PBEsol run on YRu2SiP in I4mm finished: energy of formation = -1.08 eV per atom
PBEsol run on Y6NbO12 in R-3 finished: elastic constant C33 = 277.2 GPa, elastic constant C44 = 57.66 GPa, Poisson's ratio (Hill average) = 0.323, longitudinal speed of sound in a polycrystal = 6.768 km/s, transverse speed of sound in a polycrystal = 3.460 km/s, elastic Debye temperature = 487.3 K